r2SCAN gives WNb2B2 [P4/mbm] a mass density of 10.60 g/cc, a decomposition energy (negative if stable) of -6 meV per atom, a cohesive energy per atom of 7.33 eV/atom and a DOS(EF) of 0.25 per eV per atom.
HSE06 predicts that double perovskite WCdBa2O6 has a calculated Eg^dir of 4.80 eV, a mass density of 7.60 g/cc and a decomposition energy (negative if stable) of -27 meV per atom.
r2SCAN+U gives Co2F5 [Immm] an enthalpy of formation of -2.17 eV/atom.
Experiment gives ZnO (F-43m) a band gap of 3.27 eV (zinc blende). HSE06 predicts that B3 ZnO has a calculated Eg^dir of 2.43 eV.
r2SCAN predicts that NaInO2 [R-3m] has a mass density of 5.70 g/cc, a decomposition energy (negative if stable) of -171 meV per atom and a cohesive energy per atom of 4.17 eV/atom.
HSE06 gives AgTmTe2 [I-42d] (remark: 4f levels left out) a calculated E_gap of 2.49 eV.
rev-vdW-DF2 predicts that defect chalcopyrite Ga2ZnSe4 has an enthalpy of formation of -0.62 eV/atom.
r2SCAN+rVV10 gives PaThCsSe5 [Amm2] a net magnetic moment μ of 0.00 μB per atom.
r2SCAN predicts that β-MoB(010) [Cmcm] has an E_surf of 2.80 J m-2.
r2SCAN gives MgSiF6 [P21/c] a net magnetic moment μ of 0.00 μB per atom.
r2SCAN gives Mg3(SO4)2(TeO3) [P1] a net magnetic moment μ of 0.00 μB per atom.
r2SCAN predicts that Ga5Pd [I4/mcm] has a G of 43 GPa and a Young's modulus of elasticity of 111 GPa.
r2SCAN with independent particles and HSE06's gap, at long wavelengths predicts that MoKCs2F6 [Fm-3m] (gap: HSE06, wavelength: 589, thickness: 500) has an independent-particle refractive index in the long-wavelength limit of 1.53 and an IPA birefringence Δn(0) in the static limit of 0.000.
r2SCAN+rVV10 gives Ca2SrCl6 [C2/c] a mass density of 2.72 g/cc and a cohesive energy per atom of 4.40 eV/atom.
r2SCAN gives AlAuY [P-62m] an enthalpy of formation of -0.87 eV/atom.
r2SCAN+rVV10 predicts that FeTcLa2Si2 [P-4m2] has a volume of 20.9 Å³ per atom.